cotunnite-type zirconium dioxide (0 0 1) surface (Pnma), film 12.9 angstroms in thickness by GGA-PBEsol -> surface energy per unit area 1.23 J/m² [lab value: ZrO2 (monoclinic, P21/c): mean surface energy 3.4 J/m² (surface enthalpy, anhydrous surface, averaged over facets, calorimetry on nanoparticles)]